First-principles data

r²SCAN gives B substituting for Si in 4H-SiC (4H polytype, -1 charge state at the silicon h site) a radial distance R of the 3 nearest C atoms from B of 1.77 Å, a k_stretch(B–C) for the 3 nearest C atoms of 2.7 eV/Å², a 4th shortest B–C interatomic distance of 1.78 Å and a B–C stretching force constant for the 4th nearest C atom of 2.2 eV/Å².